First-principles data

gallium zinc oxide (amorphous, 1 Ga per 1 Zn), Zn atom (bonded to 3 O and 1 H; to 4 O without the defect; 1.88 Å from the defect) at an O vacancy holding one H (charge -1; as H on metal; the missing O was bonded to 1 Ga and 2 Zn; nearest metals Ga at 1.7 Å, Zn at 2.0 Å, Zn at 2.3 Å, Zn at 2.8 Å and Ga at 3.6 Å); r2SCAN meta-GGA (remark: such values missed their lab check; a learned potential made the glass; it may ionize in a larger cell; metals trap two of the electrons); ⁶⁷Zn NQCC (C_Q) -24.9 MHz; electric field gradient asymmetry parameter 0.59